DFT results

## Sc₂CoZnC in P4/mmm
r2SCAN results
3d orbital population per Sc atom (occupied states): 2.0
EF-referenced center of mass of the occupied Sc 3d partial DOS: -2.32 eV
3d orbital population per Co atom (occupied states): 7.6
EF-referenced center of mass of the occupied Co 3d partial DOS: -2.68 eV
3d orbital population per Zn atom (occupied states): 9.9
EF-referenced center of mass of the occupied Zn 3d partial DOS: -7.44 eV